Simulation summary

Cs3Ag3Sb2 (R-3m), temperature: 600, doping: 20
functional: scattering in proportion to the density of states in r²SCAN with spin-orbit coupling
n-type Seebeck coefficient S (n = 10²⁰ cm⁻³, T = 600 K, scattering rate ∝ DOS): -87 μV K⁻¹
Seebeck coefficient at 600 K and a hole concentration of 10²⁰ cm⁻³ (scattering rate proportional to the DOS): 278 μV K⁻¹

Cs2NiAs2 (Cmcm), temperature: 600, doping: 20
functional: scattering in proportion to the density of states in r²SCAN
n-type Seebeck coefficient S (n = 10²⁰ cm⁻³, T = 600 K, scattering rate ∝ DOS): -233 μV K⁻¹
Seebeck coefficient at 600 K and a hole concentration of 10²⁰ cm⁻³ (scattering rate proportional to the DOS): 348 μV K⁻¹